Calculated properties

compound	system	functional	remark	¹⁷O quadrupole coupling C_Q (eQV_zz/h) [MHz]
amorphous InGaZnO4 of low density (5.53 g/cm³)	O atom (bonded to 1 Ga and 3 Zn; 4.00 Å from the defect) at an O vacancy holding two H (charge 0; as two H on metals; the missing O was bonded to 2 In and 1 Zn; nearest metals In at 2.0 Å, Zn at 2.1 Å, In at 2.1 Å, Zn at 3.6 Å and Zn at 3.6 Å)	LAK on r2SCAN geometries	such values missed their lab check; a learned potential made the glass	2.60